Simulation summary

PBE predicts that a Ga-on-Zn substitution in ordered Mg0.5Zn0.5SnO3 in R3 (substituted fraction x = 1/4) has a substitution energy E_sub of 0.21 eV.
LDA gives a B-on-Si substitution in ZnSiN2 in R3m (substituted fraction x = 1/7) (remark: doubtful: it includes the strain energy of another functional's geometry) a substitution energy E_sub of 1.17 eV.
PET-OMAD-S (machine-learned potential) gives an As-on-Ge substitution in Cu3Ge in P-6m2 (substituted fraction x = 1/9) a substitution energy E_sub of 0.31 eV.
PBEsol gives Li substituting for Zn in InGaZnO4 in R3m (1 in 4) a substitution energy E_sub of 0.93 eV.
r²SCAN predicts that Br substituting for Cl in orthorhombic CaCl2 in Pnnm (1 in 16) has a substitution energy E_sub of 0.47 eV.
LDA gives a Sb-on-Sn substitution in α-SnO (substituted fraction x = 1/16) (remark: doubtful: it includes the strain energy of another functional's geometry) a substitution energy E_sub of 1.10 eV.
rVV10 predicts that an I-on-Te substitution (site 3 of 5) in Ge2InSbTe5 in P3m1 (substituted fraction x = 1/20) has a substitution energy E_sub of -0.49 eV.
MACE-MPA-0 (machine-learned potential) predicts that P substituting for As in chalcopyrite ZnGeAs2 in I-42d (1 in 16) has a substitution energy E_sub of -0.08 eV.
PBEsol predicts that a Lu-on-Y substitution in YNbO4 in P2/c (substituted fraction x = 1/4) (remark: doubtful) has a substitution energy E_sub of -0.13 eV.
PW91 gives Mg substituting for Zn (site 2 of 3) in Cd2Zn3S5 in Cm (1 in 9) (remark: doubtful: it includes the strain energy of another functional's geometry) a substitution energy E_sub of -1.37 eV.
r²SCAN predicts that a Sn-on-Si substitution in ZnSiSb2 in R3m (substituted fraction x = 1/13) (remark: doubtful: it includes the strain energy of another functional's geometry) has a substitution energy E_sub of -0.54 eV.
PBEsol predicts that P substituting for O (next to 2 Ti) in Ba2NbTiO6 in P4/mmm (1 in 24) has a substitution energy E_sub of 6.24 eV.
r2SCAN+D4 gives a Cl-on-Te substitution (next to 3 Ga) in ordered In0.5Ga0.5Te in P-6m2 (substituted fraction x = 1/16) (remark: doubtful: it includes the strain energy of another functional's geometry) a substitution energy E_sub of 0.40 eV.
PBEsol predicts that a Zn-on-In substitution (site 2 of 3) in In5AlAs4P2 in Pmm2 (substituted fraction x = 1/10) has a substitution energy E_sub of 0.51 eV.
SevenNet-0+D3(BJ) (machine-learned potential) predicts that a Zn-on-In substitution in ScCu2InO4 in P-3m1 (-1% biaxial strain in the (0001) plane, 1/4 doping) has a substitution energy E_sub of 0.75 eV.
PBEsol gives an I-on-Se substitution in CuRh2Se4 in I41/amd (substituted fraction x = 1/16) a substitution energy E_sub of 0.34 eV.
LDA predicts that a Ga-on-Zn substitution (site 1 of 2) in ordered Mg0.5Zn0.5O in Ama2 (substituted fraction x = 1/8) (remark: doubtful: it includes the strain energy of another functional's geometry) has a substitution energy E_sub of -0.03 eV.
WC predicts that a Cd-on-Na substitution in NaFeAs in P4/nmm (substituted fraction x = 1/8) (remark: doubtful: it includes the strain energy of another functional's geometry) has a substitution energy E_sub of 0.91 eV.
PBEsol gives an As-on-Ge substitution in ordered Sn0.5Ge0.5 in P63mc (substituted fraction x = 1/18) (remark: doubtful) a substitution energy E_sub of 0.20 eV.
r²SCAN predicts that Sc substituting for Hf in Hf2Sn2S7Te in Cm (1 in 4) has a substitution energy E_sub of 0.32 eV.
PBE predicts that a Bi-on-Sn substitution (next to 4 Ge) in ordered Sn0.25Si0.25Ge0.5 in P3m1 (substituted fraction x = 1/8) has a substitution energy E_sub of 0.68 eV.
MS2 predicts that an Al-on-Cu substitution in CuCr2Se4 in I41/amd (substituted fraction x = 1/4) (remark: doubtful: it includes the strain energy of another functional's geometry) has a substitution energy E_sub of -2.06 eV.
LDA predicts that Bi substituting for Si in CrSiTe3 in R-3 (1 in 6) (remark: doubtful: it includes the strain energy of another functional's geometry) has a substitution energy E_sub of 0.54 eV.
PBEsol predicts that K substituting for Sr in SrPb3S2Se2 in R-3m (1 in 4) has a substitution energy E_sub of 2.52 eV.